DFT results

Within AK13, triclinic C17H22B10 [P-1] (at 0.5 GPa) (remark: doubtful) is found to have a mh* (harmonic average over directions) of 7.749 m_e.
Within TM, BeAs2 [C2/c] (at 4 GPa) is found to have a mh* (harmonic average over directions) of 0.187 m_e.
Within GGA-PBEsol, parawollastonite-type CdSiO3 (remark: doubtful) is found to have a mh* (harmonic average over directions) of 3.809 m_e.
Within r2SCAN+D3(BJ), monoclinic Mg2CdSn3O6 [Cm] (+6.75% shear strain between [100] and [010]) is found to have a mh* (harmonic average over directions) of 0.895 m_e, a total energy per atom referenced to zero strain of 1.979 meV per atom and a shear stress of 0.577 GPa.
Within GGA-PBEsol, Cs2NaLi2Br5 [P-1] (remark: doubtful) is found to have a mh* (harmonic average over directions) of 1.252 m_e.
In3AlP3As [Cm] (-1.2% biaxial strain in the (010) plane) was studied in GGA-PBEsol, where its mh* (harmonic average over directions) equals 0.172 m_e, its total energy per atom referenced to zero strain equals 2.965 meV per atom and its average in-plane stress (tensile positive) equals -1.616 GPa.
orthorhombic BaAg2SiS3Se [Cmc21] was studied in r²SCAN, where its mh* (harmonic average over directions) equals 0.502 m_e and its energy per atom referenced to the Cm atomic arrangement equals -0.460 meV per atom.
Within optB88-vdW, Cs2AgAuCl6 [I4/mmm] is found to have a mh* (harmonic average over directions) of 0.360 m_e.